First-principles data

With PET-OMat-S (machine-learned potential), we obtain for a neutral hydrogen interstitial (H(i)) in Zn2SnSi2O8 [C2/m] (26-atom cell, from the pure elements) an energy of formation of 0.25 eV.

Calculations on a neutral oxygen vacancy (VO) (next to 2 Ti and 1 Zr) in ZrTi2GeO8 [C222] (72-atom cell, from the pure elements) with DFT-PBEsol yield an energy of formation of 5.40 eV.

With MACE-MPA-0 (machine-learned potential), we obtain for a neutral Ag vacancy (site 2 of 5) in Ag12InAl3 [P4/mmm] (32-atom cell, from the pure elements) an energy of formation of 0.73 eV.

With r2SCAN+rVV10, we obtain for a neutral tantalum interstitial (Ta(i)) in TaNiTe2 [Pmna] (32-atom cell, from the pure elements) an energy of formation of 2.27 eV.

Calculations on a neutral strontium vacancy (VSr) in SrCuF4 [I4/mcm] (24-atom cell, from the pure elements) with hybrid DFT (HSE06) (remark: doubtful: it includes the strain energy of another functional's geometry) yield an energy of formation of 13.32 eV.

Calculations on a neutral platinum vacancy (VPt) (next to 2 S and 4 Se) in a sheet of Pt2SSe3 (24-atom cell, from the pure elements) with DFT-PBEsol yield an energy of formation of 3.53 eV.

With vdW-DF-cx, we obtain for a neutral hafnium vacancy (VHf) (site 3 of 4) in Hf4SnSe9Te [Cm] (30-atom cell, from the pure elements) (remark: doubtful: it includes the strain energy of another functional's geometry) an energy of formation of 5.92 eV.

With DFT (r2SCAN), we obtain for a neutral scandium-on-niobium antisite defect (ScNb) in Ba3ScNb2O9 [P-3m1] (45-atom cell, from the pure elements) an energy of formation of -2.88 eV.

Calculations on a neutral Pd vacancy (next to 12 Pd) in MnPd7 [Fm-3m] (32-atom cell, Pd-rich) with hybrid DFT (HSE06) (remark: not the ground state; doubtful: it includes the strain energy of another functional's geometry) yield an energy of formation of 1.43 eV.

Calculations on a neutral molybdenum-on-ruthenium antisite defect (MoRu) (next to 3 Mo, 8 Ru and 1 W) in WMoRu6 [P-3m1] (48-atom cell, from the pure elements) with DFT (r2SCAN) yield an energy of formation of 0.58 eV.

With DFT-PBEsol, we obtain for a neutral copper vacancy (VCu) in Cu2Cr3SbSe8 [R-3m] (28-atom cell, from the pure elements) an energy of formation of 0.54 eV.

With PET-OMAD-S (machine-learned potential), we obtain for a neutral B vacancy in SrRu2BGe2 [P4/mmm] (24-atom cell, from the pure elements) an energy of formation of 0.17 eV.

With DFT (LDA), we obtain for a neutral gallium-on-antimony antisite defect (GaSb) in gallium antimonide (GaSb) [R-3m] (28-atom cell, Ga-rich) (remark: doubtful: it includes the strain energy of another functional's geometry) an energy of formation of 0.86 eV.

With hybrid DFT (HSE06), we obtain for a neutral nitrogen vacancy (VN) (site 2 of 2) in In6N2P3Sb [Pm] (24-atom cell, from the pure elements) (remark: doubtful: it includes the strain energy of another functional's geometry) an energy of formation of 0.60 eV.

Calculations on a neutral scandium-on-lanthanum antisite defect (ScLa) in Mg6LaSc [P4/mmm] (32-atom cell, from the pure elements) with r2SCAN+D3(BJ) yield an energy of formation of 0.41 eV.

With DFT (r2SCAN), we obtain for a neutral platinum vacancy (VPt) in W2IrPt [P4/mmm] (36-atom cell, from the pure elements) an energy of formation of 3.12 eV.

Calculations on a neutral carbon interstitial (C(i)) in Ta4Cr9 [R-3m] (52-atom cell, Cr-rich) with r2SCAN+rVV10 yield an energy of formation of 0.18 eV.

With hybrid DFT (HSE06), we obtain for a neutral Bi vacancy in Bi2WO6 [P42/mnm] (36-atom cell, from the pure elements) (remark: doubtful: it includes the strain energy of another functional's geometry) an energy of formation of 4.77 eV.

With DFT-PBEsol, we obtain for a neutral gallium-on-arsenic antisite defect (GaAs) (site 3 of 4) in Ga6AlAs7 [Imm2] (28-atom cell, from the pure elements) an energy of formation of 1.97 eV.

Calculations on a neutral Y vacancy in Y2PdCu3Ga4 [P-4m2] (30-atom cell, from the pure elements) with DFT-PBEsol yield an energy of formation of 4.08 eV.

Calculations on a neutral As-on-Sb antisite (site 4 of 4) in In5GaAs2Sb4 [P1] (36-atom cell, from the pure elements) with r2SCAN+SOC (remark: doubtful: it includes the strain energy of another functional's geometry) yield an energy of formation of -0.20 eV.

Calculations on a neutral aluminum interstitial (Al(i)) in In4GaAlAs6 [Pm] (24-atom cell, from the pure elements) with DFT (r2SCAN) (remark: doubtful) yield an energy of formation of 2.28 eV.

Calculations on a neutral nitrogen interstitial (N(i)) in copper germanide (Cu3Ge) [P63/mmc] (24-atom cell, Cu-rich) with optPBE-vdW yield an energy of formation of 2.10 eV.

With DFT (LDA), we obtain for a neutral Te vacancy (next to 1 Bi and 5 Sb) in BiSb5Se6Te3 [P1] (30-atom cell, from the pure elements) (remark: doubtful: it includes the strain energy of another functional's geometry) an energy of formation of 1.73 eV.